DFT results

With r2SCAN+rVV10, we obtain for a loss peak (mostly the O-H stretch of hydrogen-bonded OH bonded to Si; the higher in wavenumber of 2 such) in the infrared difference spectrum (after less before, reacting groups only, field normal to the surface, 20 cm-1 line width) of the step O-H* + O-Hf(C5H5)(NMe2)2* → (O)2Hf(C5H5)(NMe2)* + HNMe2 (earlier: HfCp(NMe2)3 binds at O-H and loses NMe2 as HNMe2) on a-SiO₂ with 4.1 surface OH sites per nm² (supercell cross-section 1.5 nm²) (remark: not checked against measurements; one small patch, and a learned potential made the glass; the product may have lower forms) an infrared intensity lost (per cell, as that of one line of the same height) of 37 km/mol. With r2SCAN+rVV10, we obtain for a loss peak (mostly the symmetric Ge-H stretch of GeH3 bonded to Ge) in the infrared difference spectrum (after less before, reacting groups only, field normal to the surface, 20 cm-1 line width) of the step GeH3* → GeH* + H2(g) (at two bonded surface atoms (Ge-GeH3 and Ge-H)) on otherwise hydrogen-terminated Si(110) surface (supercell cross-section 1.3 nm²) (remark: not checked against measurements; this method's intensities are noisy on Si and Ge, and weak ones by twofold or more; the product may have lower forms) an infrared intensity lost (per cell, as that of one line of the same height) of 44 km/mol.